Relaxed structures from a DFT study of these cases:
- an O vacancy with added NH near the interface of amorphous SiO2 on amorphous InGaZnO4
- an O vacancy near the interface of amorphous SiO2 on amorphous InGaZnO4

They can include metastable forms and reference structures, such as a clean host or a free molecule. Learned potentials proposed many of the starting structures, and made any amorphous part.

A periodic cell (Ga20HIn20NO149Si35Zn20, charge +4, net moment 2 μB), relaxed in HSE06:
246
Lattice="11 0 0 0 11 0 0 0 26.3236" pbc="T T T"
Si 9.282 10.109 0.037
O 6.841 4.57 0.075
O 7.581 10.008 0.132
O 4.569 10.338 0.265
O 9.742 0.559 0.427
O 6.649 1.926 0.396
Zn 8.816 2.151 0.463
Zn 0.42 5.818 0.538
O 1.534 7.484 0.537
O 4.577 3.814 0.564
Ga 6.212 0.177 0.679
O 2.008 2.525 0.682
O 1.907 10.411 0.791
In 5.392 5.849 0.955
O 9.534 6.023 1.053
O 6.725 7.454 1.114
O 9.969 9.057 1.099
Ga 0.845 8.823 1.831
Zn 2.958 3.917 1.855
In 8.681 7.617 1.939
In 1.748 1.04 2.128
O 9.144 3.146 2.108
O 1.028 4.788 2.216
Zn 4.433 9.528 2.475
O 5.998 10.922 2.472
O 4.281 5.489 2.689
O 2.525 8.544 2.841
Ga 10.68 3.672 2.891
O 10.825 7.584 3.106
O 0.605 10.384 3.138
Zn 7.835 2.442 3.244
O 3.361 0.009 3.266
O 3.132 2.603 3.297
O 6.025 2.957 3.254
O 0.547 2.16 3.569
Zn 3.564 7.091 3.659
O 8.114 8.613 3.72
In 4.895 1.322 3.845
Ga 5.484 4.603 3.819
Zn 0.741 6.018 3.827
Zn 7.267 10.347 3.85
O 6.959 5.706 3.958
O 5.029 8.372 4.049
Ga 2.124 9.925 4.148
O 8.482 0.875 4.208
O 10.234 4.609 4.502
In 10.548 0.622 4.682
Zn 6.697 7.506 4.696
Ga 2.289 2.293 4.92
O 2.341 6.238 4.93
In 9.898 8.235 4.855
O 5.979 0.07 5.249
O 1.695 0.597 5.426
In 8.322 5.021 5.378
O 4.706 4.731 5.497
O 4.062 2.049 5.723
O 2.621 9.076 5.699
O 7.19 3.286 5.808
Zn 4.873 9.382 5.785
O 10.688 9.847 5.813
O 8.58 7.016 5.986
O 1.707 3.61 6.127
Ga 3.006 4.967 6.212
O 0.159 7.056 6.166
In 7.744 1.273 6.258
O 9.95 1.899 6.314
Zn 10.741 3.681 6.257
Ga 1.889 7.558 6.474
Ga 5.52 3.59 6.739
O 6.078 7.965 6.688
O 8.147 10.372 7.012
Ga 4.33 0.972 7.177
In 1.838 10.494 7.24
O 9.268 4.787 7.379
O 3.083 6.416 7.405
Ga 9.932 6.646 7.513
O 4.25 10.19 7.519
O 5.856 1.867 7.619
Ga 7.42 8.805 7.624
Zn 9.931 9.872 7.628
O 3.776 3.891 7.855
O 6.298 4.893 7.937
Zn 5.203 6.645 7.863
O 1.617 8.601 8.199
O 2.784 1.196 8.27
Zn 10.236 1.664 8.263
O 9.077 8.125 8.385
O 0.211 0.008 8.505
O 8.267 2.107 8.493
Ga 2.295 2.955 8.491
Ga 7.895 4.033 8.59
O 0.475 3.192 8.759
O 0.295 6.142 8.77
Ga 6.598 1.57 9.311
O 6.858 9.329 9.318
In 2.296 6.871 9.401
O 4.397 7.619 9.406
In 4.793 9.634 9.575
Zn 4.767 4.115 9.653
Ga 10.831 4.659 9.725
Zn 0.954 9.445 9.929
O 6.557 3.303 10.025
O 5.27 0.619 10.128
O 8.979 4.499 10.121
O 3.049 3.002 10.294
In 8.43 8.751 10.52
O 3.677 5.52 10.586
O 6.67 6.519 10.586
O 10.22 9.803 10.722
O 2.901 10.036 10.674
In 3.145 1.04 10.759
Ga 4.964 6.792 11.11
O 1.508 7.875 11.12
O 0.753 5.014 11.245
O 8.684 1.103 11.302
Ga 8.096 5.716 11.296
Ga 10.397 0.393 11.572
Zn 2.465 4.281 11.643
O 9.239 7.096 11.596
O 1.088 1.11 11.762
In 7.793 2.832 11.795
O 4.808 8.43 12.002
In 0.292 6.699 12.418
O 7.601 9.29 12.45
O 5.762 2.617 12.493
In 2.803 8.849 12.597
O 7.66 4.638 12.693
O 10.555 3.072 12.793
O 3.633 1.113 12.919
Zn 8.009 0.135 13.042
O 4.632 5.747 13.132
O 6.029 0.065 13.427
Si 5.16 1.416 13.408
Zn 8.621 7.868 13.424
Ga 5.893 9.089 13.395
O 10.036 10.921 13.388
O 2.264 6.988 13.501
O 2.464 4.362 13.658
O 10.476 8.261 13.693
In 1.727 1.074 13.765
O 10.185 5.563 13.755
N 10.791 2.693 13.922
In 5.956 4.291 13.872
O 1.407 10.01 13.856
O 8.125 1.977 13.963
Si 3.236 5.794 13.968
Si 10.819 9.728 14.188
O 6.924 7.754 14.4
O 4.227 9.229 14.43
O 5.123 2.309 14.813
Si 9.247 2.437 14.982
Zn 1.442 3.883 15.247
Si 9.725 5.372 15.241
O 9.036 3.919 15.532
O 6.414 5.316 15.504
O 1.976 2.032 15.624
H 5.58 2.01 15.621
O 3.47 5.8 15.573
Si 7.104 6.731 15.691
O 10.3 9.899 15.713
O 8.743 6.528 15.796
Si 4.131 9.749 15.974
O 9.774 1.431 16.099
O 0.171 5.236 16.095
O 2.818 10.693 16.203
O 5.436 10.66 16.237
O 7.896 10.776 16.69
Si 9.498 10.916 16.68
Si 2.436 1.097 16.935
O 4.549 3.883 17.021
O 6.557 7.46 17.009
Si 3.677 5.224 17.073
O 4.167 8.584 17.076
Si 6.481 0.222 17.323
O 6.241 1.852 17.284
O 2.153 4.79 17.534
Si 0.627 5.37 17.686
O 3.695 1.614 17.783
O 1.215 1.03 17.947
Si 4.945 2.625 17.942
Si 5.211 7.636 17.884
O 4.392 6.251 18.061
O 0.592 6.902 18.159
O 10.034 10.685 18.163
O 10.641 4.423 18.504
O 6.237 10.739 18.829
Si 0.019 0.674 18.978
O 10.13 1.978 19.285
O 5.715 8.227 19.294
O 5.274 3.068 19.437
O 2.516 8.062 19.578
Si 1.064 7.355 19.655
Si 10.35 3.48 19.804
Si 5.714 9.711 19.975
O 0.577 10.981 20.296
O 3.097 4.114 20.427
O 0.054 8.394 20.362
O 4.164 9.947 20.375
O 1.189 5.981 20.481
O 9.064 4.003 20.625
O 0.661 3.461 20.728
Si 4.659 3.858 20.71
O 5.323 5.32 20.901
Si 3.225 8.736 20.885
Si 1.723 4.596 21.108
Si 0.555 9.678 21.249
O 6.559 9.862 21.32
O 3.997 7.568 21.687
O 2.047 9.36 21.788
O 4.861 2.98 22.035
Si 5 6.375 22.09
Si 8.74 3.958 22.214
O 7.446 3.047 22.495
O 6.408 7.026 22.474
O 10.641 9.947 22.518
O 1.876 4.808 22.685
O 8.489 5.444 22.826
O 8.837 8.085 22.802
Si 6.617 10.408 22.863
O 5.954 0.871 22.992
Si 6.03 2.467 23.025
O 10.079 3.446 22.953
O 8.197 10.634 23.144
Si 7.841 6.882 23.16
O 4.347 5.53 23.333
Si 9.344 9.532 23.347
Si 2.896 5.045 23.904
O 5.951 9.419 23.932
O 5.732 2.997 24.526
Si 10.486 3.479 24.518
O 2.897 3.65 24.744
O 0.63 2.367 24.767
O 2.384 6.302 24.797
O 7.617 6.881 24.783
O 9.685 9.484 24.921
O 2.868 0.896 25.144
O 10.825 4.952 25.148
O 2.791 9.07 25.099
O 9.038 3.228 25.254
Si 2.129 2.353 25.384
In 6.259 8.384 25.614
In 8.665 5.288 25.706
Si 2.745 7.566 25.741
Si 3.026 10.462 25.923
Si 5.889 3.264 26.104
O 4.307 7.325 26.24

A periodic cell (Ga20HIn20NO149Si35Zn20, charge +3, net moment 1 μB), relaxed in HSE06:
246
Lattice="11 0 0 0 11 0 0 0 26.3236" pbc="T T T"
O 6.869 4.578 0.019
Si 9.319 10.115 0.063
O 7.62 10.007 0.163
O 4.623 10.338 0.293
O 6.699 1.93 0.402
O 9.77 0.562 0.477
Zn 8.854 2.164 0.515
O 4.636 3.8 0.595
Zn 0.455 5.816 0.564
O 1.575 7.483 0.562
Ga 6.264 0.187 0.712
O 2.07 2.518 0.733
O 1.959 10.412 0.826
In 5.438 5.843 0.948
O 9.563 6.028 1.062
O 6.751 7.461 1.128
O 10.016 9.054 1.115
Zn 3.026 3.908 1.899
In 8.709 7.621 1.947
Ga 0.899 8.819 1.858
In 1.811 1.035 2.175
O 9.193 3.146 2.167
O 1.079 4.777 2.232
Zn 4.516 9.521 2.516
O 6.067 10.921 2.507
O 4.351 5.484 2.703
Ga 10.745 3.652 2.927
O 2.603 8.538 2.854
O 10.899 7.58 3.132
O 0.672 10.371 3.169
O 3.432 0.012 3.294
Zn 7.908 2.438 3.336
O 6.094 2.942 3.276
O 3.206 2.618 3.371
O 0.614 2.147 3.603
Zn 3.641 7.086 3.68
O 8.183 8.613 3.734
Ga 5.569 4.599 3.824
Zn 0.805 6.005 3.835
In 4.974 1.312 3.9
Zn 7.343 10.347 3.895
O 7.045 5.699 3.967
O 5.105 8.359 4.085
Ga 2.199 9.911 4.165
O 8.557 0.866 4.274
O 10.321 4.599 4.538
In 10.625 0.606 4.731
Zn 6.78 7.496 4.739
O 2.406 6.215 4.939
In 9.96 8.215 4.882
Ga 2.393 2.278 4.996
O 6.056 0.049 5.289
In 8.4 5.022 5.407
O 1.772 0.588 5.455
O 4.809 4.725 5.507
O 2.699 9.055 5.705
O 4.169 2.033 5.792
O 7.282 3.273 5.815
Zn 4.942 9.383 5.826
O 10.771 9.815 5.839
O 8.625 7.016 5.989
O 1.809 3.593 6.233
Ga 3.119 4.98 6.227
O 0.212 7.007 6.211
In 7.834 1.271 6.342
O 10.055 1.899 6.349
Zn 10.816 3.693 6.301
Ga 1.938 7.55 6.473
O 6.145 7.974 6.727
Ga 5.624 3.579 6.766
O 8.252 10.357 7.037
Ga 4.458 0.997 7.291
In 1.958 10.488 7.264
O 9.351 4.793 7.409
O 3.158 6.436 7.406
O 4.278 10.206 7.548
Ga 10.008 6.627 7.586
O 6.003 1.867 7.708
Ga 7.49 8.812 7.66
Zn 10.025 9.825 7.672
O 3.899 3.909 7.84
Zn 5.291 6.658 7.924
O 6.399 4.896 7.966
O 1.626 8.601 8.178
O 2.834 1.238 8.269
Zn 10.346 1.666 8.295
Ga 2.357 3.014 8.406
O 9.12 8.089 8.418
O 8.398 2.117 8.528
O 0.304 10.998 8.518
Ga 7.978 4.017 8.651
O 0.543 3.223 8.796
O 0.378 6.139 8.887
O 6.896 9.387 9.327
In 2.378 6.972 9.377
O 4.455 7.676 9.417
Ga 6.79 1.514 9.482
Zn 4.889 4.07 9.635
In 4.83 9.683 9.645
Ga 10.894 4.645 9.817
Zn 0.943 9.542 9.952
O 5.275 0.666 10.112
O 6.669 3.308 10.083
O 3.101 3.038 10.221
O 9.039 4.572 10.152
O 3.781 5.56 10.485
O 6.708 6.636 10.631
In 8.351 8.738 10.614
O 2.881 10.051 10.626
In 3.028 1.065 10.683
O 10.137 9.808 10.677
O 1.508 7.931 11.094
O 8.376 0.997 11.194
Ga 4.984 6.835 11.169
Ga 8.07 5.704 11.332
O 0.748 4.944 11.432
Ga 10.215 0.424 11.52
Zn 2.667 4.377 11.52
O 0.97 1.043 11.63
O 9.193 7.1 11.694
In 7.817 2.816 11.979
O 4.744 8.493 11.999
In 0.233 6.893 12.358
O 5.722 2.623 12.525
O 10.08 2.69 12.493
O 7.506 9.282 12.534
In 2.754 8.928 12.647
O 7.583 4.687 12.746
O 3.486 1.114 12.791
Zn 7.845 0.144 13.114
O 4.597 5.815 13.102
O 9.882 10.905 13.326
O 5.859 0.094 13.424
Si 4.974 1.443 13.366
Zn 0.638 4.168 13.353
O 2.528 4.352 13.478
O 2.2 6.998 13.474
Ga 5.763 9.133 13.452
Zn 8.496 7.89 13.565
In 1.554 1.189 13.703
N 10.568 2.512 13.713
O 10.351 5.497 13.746
O 10.392 8.284 13.72
O 1.299 10.079 13.805
In 5.828 4.266 13.903
Si 3.183 5.807 13.951
O 7.968 1.967 14.058
Si 10.728 9.777 14.166
O 6.687 7.789 14.45
O 4.093 9.238 14.454
O 4.774 2.36 14.733
Si 9.22 2.443 14.94
H 3.895 2.337 15.177
Si 9.743 5.411 15.243
O 8.634 6.581 15.412
O 2.225 1.797 15.543
O 9.076 3.951 15.471
O 6.331 5.274 15.521
O 3.448 5.772 15.534
Si 6.993 6.705 15.648
O 10.237 9.952 15.69
Si 4.078 9.66 16.046
O 9.729 1.467 16.096
O 0.004 5.579 16.2
O 5.351 10.634 16.238
O 2.722 10.425 16.467
O 7.836 10.784 16.62
Si 9.432 10.963 16.671
Si 2.426 0.961 16.934
O 4.367 3.778 16.965
Si 3.587 5.181 17.049
O 4.288 8.421 17.033
O 6.679 7.329 17.089
Si 6.424 0.221 17.291
O 6.224 1.83 17.373
O 2.095 4.962 17.634
Si 0.561 5.471 17.703
O 3.679 1.482 17.818
O 1.15 1.055 17.895
Si 4.873 2.57 17.91
Si 5.287 7.499 17.909
O 4.465 6.117 18.025
O 9.958 10.729 18.159
O 0.491 6.96 18.317
O 10.614 4.463 18.524
O 6.27 10.624 18.78
Si 10.983 0.705 18.95
O 10.107 2.009 19.301
O 5.728 8.127 19.329
O 5.183 3.118 19.39
O 2.504 8.028 19.662
Si 10.349 3.512 19.803
Si 1.028 7.368 19.775
Si 5.744 9.642 19.947
O 0.557 0.015 20.274
O 4.2 9.915 20.351
O 3.079 4.187 20.49
O 0.053 8.441 20.48
O 0.655 3.476 20.743
Si 4.644 3.898 20.688
O 9.078 4.032 20.667
O 1.13 6.028 20.659
O 5.329 5.354 20.904
Si 3.24 8.751 20.917
Si 1.694 4.613 21.169
Si 0.581 9.755 21.28
O 6.579 9.818 21.308
O 4.017 7.607 21.762
O 2.088 9.459 21.801
O 4.896 3.01 22.008
Si 5.014 6.389 22.107
Si 8.772 3.968 22.251
O 7.475 3.065 22.543
O 6.438 7.012 22.51
O 10.678 10.028 22.566
O 1.864 4.74 22.762
O 8.877 8.106 22.817
Si 6.631 10.404 22.834
O 5.969 0.872 22.928
O 8.536 5.452 22.899
Si 6.042 2.468 23.003
O 10.106 3.44 22.993
O 8.206 10.642 23.138
Si 7.88 6.902 23.182
O 4.357 5.526 23.342
Si 9.373 9.565 23.356
Si 2.916 5.038 23.932
O 5.971 9.441 23.939
O 5.728 2.949 24.526
Si 10.533 3.48 24.55
O 0.68 2.374 24.817
O 2.946 3.663 24.811
O 2.411 6.309 24.815
O 7.664 6.924 24.809
O 9.705 9.515 24.936
O 2.833 9.077 25.13
O 2.918 0.901 25.183
O 10.869 4.96 25.17
O 9.096 3.231 25.306
Si 2.18 2.359 25.431
In 6.288 8.407 25.622
In 8.709 5.305 25.694
Si 2.783 7.567 25.76
Si 3.077 10.464 25.956
Si 5.926 3.253 26.091
O 4.345 7.321 26.249

A periodic cell (Ga20HIn20NO149Si35Zn20, charge +2), relaxed in HSE06:
246
Lattice="11 0 0 0 11 0 0 0 26.3236" pbc="T T T"
O 7.628 10.004 0.146
Si 9.325 10.133 0.064
O 4.711 10.339 0.134
O 6.701 1.937 0.409
O 9.746 0.589 0.471
O 1.567 7.503 0.547
Zn 8.833 2.194 0.596
O 4.639 3.8 0.601
Zn 0.441 5.829 0.583
Ga 6.281 0.191 0.713
O 2.152 2.511 0.758
O 2.067 10.438 0.843
In 5.413 5.844 0.934
O 9.539 6.07 1.028
O 6.674 7.501 1.133
O 10.016 9.073 1.119
In 8.65 7.652 1.881
Ga 0.942 8.795 1.878
Zn 3.04 3.889 1.972
In 1.893 1.03 2.22
O 9.11 3.232 2.209
O 1.079 4.757 2.204
O 6.08 10.841 2.491
Zn 4.613 9.448 2.648
O 4.365 5.45 2.709
O 2.726 8.506 2.838
Ga 10.733 3.632 2.898
O 10.995 7.555 3.107
O 6.055 2.88 3.244
O 0.752 10.303 3.167
O 0.524 2.068 3.436
O 3.509 10.983 3.354
Zn 7.909 2.501 3.472
O 3.195 2.587 3.477
Zn 3.695 7.043 3.732
O 8.204 8.576 3.692
Ga 5.592 4.551 3.818
Zn 0.85 5.962 3.834
Zn 7.426 10.328 3.85
In 5.05 1.243 4.004
O 7.055 5.656 3.976
O 5.16 8.287 4.214
Ga 2.265 9.855 4.158
O 8.597 0.851 4.263
O 10.39 4.58 4.531
In 10.673 0.617 4.696
Zn 6.85 7.446 4.828
In 9.992 8.187 4.816
O 2.44 6.175 4.937
Ga 2.582 2.222 5.174
O 6.188 10.949 5.284
In 8.45 5 5.409
O 1.779 0.59 5.463
O 4.815 4.623 5.496
O 7.355 3.216 5.66
O 2.691 9.027 5.717
O 10.65 9.833 5.785
O 4.283 1.907 5.944
O 8.634 7.007 5.928
Zn 5.044 9.356 5.919
O 0.207 7.02 6.178
In 7.92 1.256 6.338
O 10.119 1.909 6.325
O 1.911 3.559 6.336
Zn 10.895 3.697 6.294
Ga 3.179 5.002 6.258
Ga 1.921 7.539 6.498
Ga 5.706 3.55 6.761
O 6.23 7.96 6.875
In 2.075 10.498 7.264
O 8.262 10.491 7.347
O 9.46 4.794 7.368
O 2.977 6.36 7.456
Ga 4.608 1.01 7.641
Ga 10.034 6.643 7.574
O 4.3 10.199 7.563
O 6.213 1.894 7.666
Ga 7.553 8.862 7.749
Zn 10.1 9.838 7.658
O 6.634 4.902 7.783
O 4.057 3.897 7.923
O 1.623 8.63 8.182
O 2.856 1.267 8.329
Zn 10.447 1.68 8.275
Zn 5.738 6.633 8.318
Ga 2.43 3.068 8.414
O 9.191 8.124 8.389
O 0.401 0.018 8.465
O 8.556 2.176 8.572
Ga 8.055 4 8.621
O 0.61 3.255 8.819
O 0.336 6.191 8.922
In 2.334 6.983 9.384
O 4.417 7.633 9.434
Ga 6.957 1.488 9.532
O 6.864 9.176 9.455
O 5.239 0.69 9.746
In 4.817 9.623 9.66
Zn 4.881 4.031 9.779
Ga 10.878 4.661 9.792
Zn 0.948 9.631 9.947
O 6.686 3.308 10.047
O 9.028 4.641 10.115
O 3.124 3.044 10.27
O 6.427 6.254 10.428
O 3.606 5.568 10.528
O 2.938 10.034 10.649
O 10.133 10.048 10.615
In 2.985 1.061 10.678
In 8.428 8.969 10.716
O 8.059 0.949 11.082
O 1.415 8.004 11.092
Ga 7.966 5.736 11.226
Ga 4.848 6.774 11.225
O 0.658 4.953 11.439
Ga 10.23 0.61 11.576
O 1.06 0.96 11.592
Zn 2.554 4.341 11.553
O 9.042 7.159 11.639
In 7.826 2.847 11.949
O 4.718 8.451 12.028
O 9.989 2.41 12.255
In 0.168 6.898 12.317
O 5.693 2.631 12.505
In 2.698 8.95 12.646
O 7.452 9.291 12.592
O 7.549 4.739 12.696
O 3.452 1.142 12.793
Zn 7.766 0.18 13.106
O 4.537 5.794 13.099
Zn 0.492 4.136 13.321
O 9.781 10.855 13.269
O 5.794 0.103 13.418
Si 4.933 1.469 13.365
O 2.163 7.017 13.449
O 2.417 4.373 13.501
Ga 5.709 9.132 13.477
N 10.611 2.456 13.588
Zn 8.434 7.856 13.578
In 1.493 1.223 13.703
O 10.297 5.571 13.725
O 10.328 8.284 13.67
O 1.234 10.095 13.806
In 5.819 4.27 13.87
Si 3.11 5.803 13.945
O 7.97 1.99 13.998
Si 10.659 9.778 14.124
O 6.619 7.764 14.462
O 4.037 9.255 14.462
O 4.749 2.387 14.731
Si 9.3 2.43 14.8
H 3.864 2.355 15.169
Si 9.709 5.412 15.216
O 9.106 3.925 15.39
O 8.579 6.563 15.42
O 2.236 1.806 15.545
O 6.287 5.247 15.519
O 3.398 5.79 15.529
Si 6.942 6.68 15.654
O 10.169 9.93 15.654
O 9.744 1.468 16.009
Si 4.034 9.68 16.052
O 10.949 5.6 16.2
O 5.312 10.653 16.226
O 2.685 10.437 16.503
O 7.806 10.828 16.576
Si 9.406 10.992 16.611
Si 2.405 0.987 16.941
O 4.326 3.791 16.973
Si 3.535 5.188 17.038
O 4.262 8.438 17.031
O 6.633 7.299 17.098
Si 6.398 0.244 17.262
O 6.193 1.849 17.361
O 2.044 4.949 17.621
Si 0.517 5.481 17.695
O 3.657 1.492 17.84
O 1.123 1.106 17.897
Si 4.847 2.585 17.909
Si 5.241 7.5 17.907
O 4.397 6.132 18.025
O 9.926 10.774 18.108
O 0.489 6.972 18.309
O 10.566 4.496 18.541
O 6.262 10.626 18.746
Si 10.942 0.734 18.927
O 10.066 2.034 19.307
O 5.697 8.134 19.321
O 5.185 3.129 19.386
O 2.508 8.045 19.654
Si 10.316 3.534 19.816
Si 1.037 7.373 19.764
Si 5.741 9.655 19.923
O 0.505 0.017 20.244
O 4.203 9.941 20.345
O 3.062 4.142 20.482
O 0.055 8.435 20.474
O 1.155 6.03 20.642
O 0.629 3.486 20.742
Si 4.633 3.899 20.684
O 9.067 4.061 20.712
O 5.281 5.372 20.884
Si 3.24 8.778 20.908
Si 1.689 4.606 21.161
Si 0.565 9.766 21.258
O 6.599 9.836 21.266
O 4.016 7.639 21.763
O 2.08 9.497 21.772
O 4.909 3.025 22.008
Si 5.002 6.406 22.098
Si 8.775 3.976 22.3
O 6.448 6.99 22.473
O 7.478 3.069 22.574
O 10.671 10.026 22.551
O 1.862 4.74 22.751
O 8.874 8.104 22.837
Si 6.637 10.403 22.802
O 5.971 0.87 22.905
Si 6.04 2.465 23.011
O 10.109 3.436 23.033
O 8.532 5.452 22.979
O 8.209 10.646 23.123
Si 7.859 6.917 23.212
O 4.345 5.548 23.334
Si 9.374 9.57 23.36
Si 2.901 5.063 23.927
O 5.98 9.405 23.867
O 5.713 2.929 24.533
Si 10.539 3.481 24.595
O 2.944 3.701 24.82
O 2.376 6.35 24.771
O 7.614 6.959 24.828
O 0.699 2.392 24.867
O 9.727 9.544 24.932
O 2.825 9.101 25.109
O 2.939 0.927 25.158
O 10.87 4.974 25.18
O 9.107 3.232 25.353
Si 2.212 2.38 25.456
In 6.205 8.464 25.625
In 8.695 5.316 25.668
Si 2.763 7.591 25.734
Si 3.125 10.489 25.927
Si 5.925 3.253 26.097
O 4.319 7.313 26.211
O 6.856 4.592 26.315

A periodic cell (Ga20HIn20NO149Si35Zn20, charge +1, net moment 1 μB), relaxed in HSE06:
246
Lattice="11 0 0 0 11 0 0 0 26.3236" pbc="T T T"
O 7.629 9.978 0.144
Si 9.325 10.106 0.06
O 4.723 10.322 0.082
O 9.749 0.568 0.443
O 6.702 1.905 0.412
O 1.565 7.484 0.536
Zn 8.829 2.166 0.586
O 4.634 3.769 0.582
Zn 0.437 5.81 0.585
Ga 6.274 0.159 0.712
O 2.141 2.492 0.738
O 2.087 10.426 0.829
In 5.398 5.813 0.931
O 9.536 6.046 1.023
O 6.666 7.465 1.115
O 10.012 9.05 1.114
In 8.642 7.629 1.869
Ga 0.941 8.761 1.888
Zn 3.007 3.874 1.969
In 1.887 1.008 2.209
O 9.073 3.224 2.184
O 1.06 4.738 2.193
O 6.056 10.799 2.482
O 4.329 5.424 2.688
Zn 4.606 9.412 2.703
O 2.72 8.485 2.845
Ga 10.703 3.616 2.876
O 10.979 7.524 3.087
O 0.741 10.276 3.142
O 6.012 2.849 3.214
O 0.472 2.033 3.372
O 3.499 10.956 3.356
Zn 7.87 2.487 3.453
O 3.151 2.552 3.452
Zn 3.671 7.013 3.748
O 8.177 8.568 3.655
Ga 5.557 4.521 3.804
O 7.02 5.623 3.933
Zn 0.813 5.933 3.862
Zn 7.41 10.315 3.852
In 5.03 1.218 4.013
Ga 2.237 9.852 4.163
O 8.558 0.85 4.25
O 5.144 8.244 4.255
O 10.367 4.548 4.505
In 10.637 0.627 4.677
Zn 6.843 7.416 4.832
In 9.959 8.178 4.784
O 2.413 6.158 4.937
Ga 2.555 2.216 5.165
O 6.167 10.919 5.279
O 1.743 0.579 5.432
In 8.421 4.962 5.368
O 4.768 4.594 5.467
O 7.298 3.192 5.634
O 2.643 9.025 5.72
O 10.568 9.844 5.738
O 8.591 6.976 5.845
O 4.25 1.889 5.926
Zn 5.048 9.333 5.962
O 0.181 7.024 6.128
O 10.077 1.894 6.313
O 1.876 3.56 6.287
Zn 10.869 3.68 6.321
Ga 3.152 4.995 6.274
In 7.897 1.258 6.354
Ga 1.888 7.535 6.508
Ga 5.655 3.538 6.75
O 6.224 7.97 6.942
O 9.428 4.792 7.297
In 2.032 10.502 7.261
O 2.982 6.384 7.448
O 8.199 10.526 7.431
Ga 10.005 6.634 7.528
Ga 4.538 0.998 7.645
Zn 10.06 9.843 7.616
O 4.259 10.182 7.57
O 6.149 1.868 7.657
O 6.569 4.911 7.735
Ga 7.534 8.87 7.843
O 3.999 3.907 7.894
O 1.584 8.632 8.187
O 2.791 1.27 8.288
Zn 10.368 1.676 8.301
O 9.207 8.139 8.294
O 0.349 0.02 8.431
Ga 2.387 3.058 8.423
Zn 5.695 6.652 8.364
O 8.488 2.211 8.539
Ga 7.976 4.027 8.598
O 0.557 3.269 8.732
O 0.342 6.166 8.82
In 2.282 6.965 9.392
Ga 6.855 1.476 9.505
O 4.344 7.66 9.478
O 6.846 9.155 9.552
O 5.094 0.706 9.727
Ga 10.788 4.664 9.697
In 4.766 9.628 9.704
Zn 4.829 4.114 9.774
O 8.944 4.898 9.939
Zn 0.922 9.617 9.941
O 6.62 3.313 9.989
O 3.107 3.071 10.24
O 6.309 6.21 10.407
O 3.52 5.586 10.555
O 2.856 10.087 10.706
O 10.223 10.266 10.692
In 3.071 1.112 10.778
In 8.387 9.397 10.865
O 7.728 0.768 11.038
O 1.388 8.001 11.107
Ga 7.94 5.904 11.167
O 0.578 4.978 11.336
Ga 4.779 6.79 11.274
O 9.839 2.599 11.398
Ga 10.453 0.867 11.588
Zn 2.454 4.309 11.568
O 8.982 7.338 11.638
O 1.213 1.343 11.798
In 7.825 2.84 11.793
O 4.739 8.518 12.056
In 0.174 6.888 12.366
O 5.783 2.638 12.516
O 7.59 4.772 12.572
Zn 10.833 3.778 12.698
In 2.689 8.955 12.686
O 7.507 9.406 12.76
O 3.592 1.145 12.875
O 4.543 5.828 13.078
O 9.898 0.066 13.243
Zn 7.841 0.296 13.206
Si 5.053 1.519 13.447
O 2.431 4.302 13.462
O 2.173 6.987 13.463
Ga 5.732 9.19 13.541
O 5.891 0.156 13.605
O 10.269 5.491 13.636
Zn 8.489 7.897 13.583
O 10.393 8.419 13.638
In 5.905 4.358 13.787
O 1.316 10.22 13.811
In 1.72 1.395 13.891
O 8.19 2.107 13.922
Si 3.089 5.712 13.916
Si 10.729 9.925 14.08
N 10.908 2.511 14.155
O 6.619 7.785 14.484
O 4.04 9.282 14.504
O 4.905 2.499 14.764
Si 9.366 2.491 14.97
Si 9.764 5.435 15.164
H 4.078 2.426 15.301
O 8.641 6.619 15.356
O 9.105 4.001 15.488
O 6.362 5.255 15.492
O 3.452 5.682 15.501
Si 6.998 6.694 15.64
O 10.21 10.084 15.608
O 2.542 1.797 15.724
O 0.006 5.666 16.146
Si 4.047 9.647 16.101
O 9.49 1.537 16.254
O 5.301 10.643 16.298
O 7.803 10.662 16.65
O 2.717 10.38 16.652
Si 9.383 10.98 16.67
Si 3.576 5.122 17.02
O 4.315 8.371 17.024
Si 2.533 0.946 17.091
O 4.348 3.708 17.051
O 6.703 7.261 17.116
Si 6.421 0.184 17.315
O 6.254 1.796 17.414
O 2.073 4.942 17.605
Si 0.55 5.482 17.643
O 1.179 1.112 17.944
Si 5.295 7.439 17.902
Si 4.922 2.535 17.996
O 4.452 6.069 18.002
O 3.752 1.414 18.062
O 9.984 10.721 18.134
O 0.512 6.96 18.297
O 10.596 4.483 18.486
O 6.287 10.586 18.805
Si 10.977 0.717 18.939
O 10.089 2.016 19.299
O 5.713 8.079 19.331
O 5.304 3.129 19.442
Si 1.06 7.358 19.749
O 2.53 8.034 19.653
Si 10.344 3.529 19.77
Si 5.764 9.592 19.95
O 0.527 0.011 20.27
O 4.234 9.898 20.381
O 3.102 4.12 20.453
O 0.076 8.418 20.465
O 1.189 6.018 20.629
O 0.658 3.482 20.7
Si 4.67 3.889 20.704
O 9.099 4.056 20.676
O 5.304 5.363 20.917
Si 3.25 8.748 20.923
Si 1.725 4.589 21.129
Si 0.58 9.744 21.262
O 6.63 9.767 21.289
O 4.006 7.603 21.787
O 2.091 9.47 21.784
O 4.903 3.017 22.039
Si 5.011 6.391 22.128
Si 8.788 3.964 22.261
O 7.489 3.054 22.533
O 6.449 6.994 22.497
O 10.684 9.997 22.555
O 1.899 4.715 22.72
O 8.885 8.084 22.83
Si 6.656 10.377 22.806
O 5.994 0.849 22.872
O 8.533 5.437 22.935
Si 6.061 2.443 23.003
O 10.115 3.425 23.009
O 8.226 10.628 23.131
Si 7.872 6.896 23.21
O 4.364 5.532 23.366
Si 9.386 9.545 23.362
Si 2.907 5.044 23.922
O 5.989 9.396 23.878
O 5.75 2.893 24.529
Si 10.534 3.46 24.575
O 0.698 2.373 24.84
O 2.942 3.681 24.809
O 2.363 6.332 24.753
O 7.636 6.929 24.825
O 9.733 9.508 24.933
O 2.936 0.909 25.133
O 2.822 9.08 25.093
O 10.864 4.949 25.171
O 9.103 3.201 25.33
Si 2.207 2.358 25.441
In 6.199 8.438 25.626
In 8.692 5.281 25.676
Si 2.756 7.571 25.721
Si 3.132 10.472 25.908
Si 5.929 3.222 26.098
O 4.312 7.283 26.192
O 6.855 4.563 26.319
